HgZn₇S₆Te₂ [P3m1], (0001) biaxial strain, ε = +2%
functional: Stillinger-Weber (force field)
energy relative to the unstrained structure: 10.23 meV atom⁻¹
average in-plane normal stress (+ tensile, − compressive): 3.351 GPa

AgIn₂ [P4/nmm]
functional: mBEEF
electronic density of states near the Fermi level (within about 0.2 eV): 0.337 states/eV per atom

V₂Si [I4/mcm]
functional: GGA-PBEsol
min. optical phonon freq. at Γ (imag. as negative): 136.9 cm⁻¹

VAu [P4/mmm]
functional: MACE-MPA-0 (machine-learned potential)
V/N: 16 Å³ per atom